crystal & space group & case & functional & remark & result \\
\hline
amorphous Al2O3 film surface with an areal OH density of 7.2/nm² & - & reaction O-[C3H9Si]* + MoO2Cl2 → O-MoOCl2(O[C3H9Si])* at a full inhibitor layer of chlorotrimethylsilane (bound by SiMe3Cl + H* → SiC3H9* + HCl; 2.7 per nm²), surface cell area 1.11 nm², p = 10 Pa & transition-state theory on rev-vdW-DF2//r²SCAN+rVV10 & not checked against measurements; one patch of a glass that a learned potential made; the product can fall back, so it assumes a further step that takes 1 s; the slab has a lower form; with estimated vibrations & log10 of the net rate per site in s⁻¹, ignoring competing reactions (250 °C) -11.4; log10 of the net rate per site in s⁻¹, ignoring competing reactions (400 °C) -12.0; log10 of the net rate per site in s⁻¹, ignoring competing reactions (550 °C) -12.4 \\
LaAlO3 in the amorphous state & - & reaction La-O + NH3 → La-NH2 + H-O of one molecule with one La-O bond, site: one bond selected for low TS energy, length: 2.79 Å, attacked La neighbours: 6 O, leaving O neighbours: 4 La, angles to the bond at O: 87°, 127°, 130° & transition-state theory on r²SCAN+rVV10 & not checked against measurements; a learned potential made the glass; other bonds change too; may be several orders of magnitude too high; the search is unsure in glasses with a metal; the attacked bond doesn't fully break; no tunnelling or back reaction & log10 of the rate constant in s⁻¹ (once the molecule is beside the bond, 25 °C) 7.9; log10 of the rate per bond in s⁻¹ (in equilibrium with the gas at 1 bar, 25 °C) 7.9 \\
monoclinic HfO2 & - & (S_O + F_O) complex, charge +1, on the O site with 3 Hf at 2.04 to 2.14 Å, atom: S with 5 Hf at 2.38 to 3.20 Å, 1 F at 2.65 Å and 7 O at 2.72 to 3.02 Å, part of the defect & HSE06 ΔSCF on r²SCAN geometries & such values missed their lab check, which had only other elements & core-level S 2p binding-energy shift (relative to S on O's site at charge 0) 0.35 eV \\
F on O's site in amorphous In-Ga-Zn oxide (In:Ga:Zn = 1:4:1) & - & at an O site originally bonded to Ga at 1.82 Å, Zn at 1.96 Å, In at 2.08 Å & HSE06 (relaxed in HSE06) & a learned potential made the glass; not checked against measurements; one site in one model & transition level below conduction band (+1/-1) -0.31 eV \\
SiFI3* → SiFI2* + I* on the Si-terminated (10-11) surface of hexagonal MoSi2 & - & - & harmonic transition-state theory on r²SCAN+rVV10//rev-vdW-DF2 & the same calculation in rev-vdW-DF2 missed its lab check on barriers; an adsorbate has partly split; the surface itself rearranges & log10 of the backward rate constant in s⁻¹ (300 °C, per site at unit coverages) -6.9 \\
amorphous InZnO_x (In/Zn = 1/3) & - & O atom (bonded to 2 In and 2 Zn at 1.97 to 2.18 Å) (the lower in coupling of 2 such), melt-quench model no. 3, without defects & r²SCAN with semicore states & such values missed their lab check; a learned potential made the glass & quadrupole coupling C_Q of ¹⁷O -1.59 MHz \\
H-terminated Si(110) (one H per surface Si atom) & - & etch step (*Si)(*SiH)2SiH + H2O(g) + H2O(g) → (*Si)(*SiH)SiH(OH) + *SiH2 + H2O(g) (H2O breaking the Si-Si chain bond, with a second H2O as the proton's relay), simulation cell of 1.25 nm² & HSE06-D3(BJ)//r²SCAN+rVV10 & its k-points omit Γ, so the gap may be too wide & lowest unoccupied level of the slab (after the step, with any gaseous product gone, relative to vacuum) -3.18 eV \\
gaseous SnCl2(NH2) & - & name: amidodichlorotin & B2GP-PLYP-D3(BJ)//ωB97X-D3(BJ) & not checked against measurements & vertical ionization energy 8.80 eV; adiabatic ionization energy 8.01 eV; vertical electron affinity 2.60 eV; adiabatic electron affinity 3.42 eV; anion vertical detachment energy 4.12 eV \\
amorphous In2O3 & - & O atom (bonded to 3 In; 2.34 Å from the defect) at interstitial H (charge +1; as a hydroxyl; nearest metals In at 2.5 Å, In at 2.5 Å, In at 2.6 Å, In at 2.7 Å and In at 2.8 Å) & LAK on r²SCAN geometries & such values missed their lab check; a learned potential made the glass & quadrupole coupling C_Q of ¹⁷O 4.49 MHz \\
amorphous In-Ga-Zn oxide (In:Ga:Zn = 5:1:3) & - & O atom (bonded to 2 In and 2 Zn; 3.92 Å from the defect) at interstitial H (charge +1; as a hydroxyl; nearest metals In at 2.5 Å, In at 2.6 Å, In at 2.7 Å, In at 2.7 Å and In at 3.0 Å) & HSE06 on r²SCAN geometries & such values missed their lab check; a learned potential made the glass & quadrupole coupling C_Q of ¹⁷O -1.47 MHz \\
one Sn atom on suspended single-layer 1H-MoSe2 with a vacancy cluster of one Mo plus its six nearest-neighbour Se atoms & - & adsorbed state, 74-atom supercell of the sheet & r²SCAN+rVV10 & - & highest filled level relative to the vacuum (on the atom's side) -5.49 eV; lowest empty level relative to the vacuum (on the atom's side) -5.04 eV \\
bcc Mo Σ9 (221)[1-10] symmetrical tilt grain boundary containing Zn & - & substitutional at Mo site, 3.36 solute atoms/nm² & r²SCAN + Landauer transport & this method missed its lab check on pure metals' clean boundaries; may not be converged & specific resistance added to the clean boundary's 0.156 fΩ m²; specific resistance 1.05 fΩ m²; mean electron reflection probability 55.7 %; Landauer conductance per area 0.5306 ×10¹⁵ S/m² \\
RuAl & Pm-3m & vacancy-mediated Sn diffusion, on the Al sublattice, in a pair with one Al vacancy & r2SCAN & a structure wasn't relaxed in its final electronic state & Bader charge of Sn (in the lowest state) 0.47 e; magnetic moment of Sn (in the lowest state) 0.0 μB; relaxation volume (in the lowest state) 5.0 Å³; shortest Sn-Ru distance (in the lowest state) 2.61 Å; shortest Sn-Al distance (in the lowest state) 2.96 Å \\
amorphous Si3N4 with 4.3 NH2 and 4.3 NH per nm² & - & reaction N-H* + Si2H6 → N-SiH2(SiH3)* + H2, 1.16 nm² cell & ωB97M-V//r²SCAN+rVV10 & r2SCAN+rVV10 missed its lab check on barriers; a lower path may exist; its edge-sharing tetrahedra may be unusually reactive; one patch of a glass that a learned potential made; the slab has a lower form & activation barrier (from the adsorbed state) 1.59 eV; transition-state energy (relative to the separated reactants) 1.01 eV \\
am-SiO2 with a surface OH concentration of 4.1 per nm² & - & C atom (in a molecule with no bond to the surface; bonded to 3 H and N; one of 2 alike) of intact adsorbed SiMe3(NMe2), adsorption density 0.69 nm⁻² & r²SCAN ΔSCF on r²SCAN+rVV10 geometries & not checked against measurements; one small patch, and a learned potential made the glass; the surface is metastable, as it has a lower form & core-level C 1s binding-energy shift (relative to C bonded to 3 H and N in gaseous SiMe3(NMe2)) 0.19 eV; initial-state part of the C 1s shift (relative to C bonded to 3 H and N in gaseous SiMe3(NMe2)) 0.83 eV; final-state (screening) part of the C 1s shift (relative to C bonded to 3 H and N in gaseous SiMe3(NMe2)) -0.64 eV \\
amorphous multicomponent oxide with In, Ga and Zn cations in a mole ratio of 4:1:1 & - & In atom (bonded to 4 O; 3.72 Å from the defect) at an O vacancy holding one H (charge +1; as H on metal; the missing O was bonded to 2 In, 1 Ga and 1 Zn; nearest metals In at 2.1 Å, Ga at 2.1 Å, In at 2.2 Å, Zn at 2.4 Å and Zn at 3.4 Å) & LAK on r²SCAN geometries & such values missed their lab check, which had only other elements; a learned potential made the glass & quadrupole coupling C_Q of ¹¹⁵In -223 MHz \\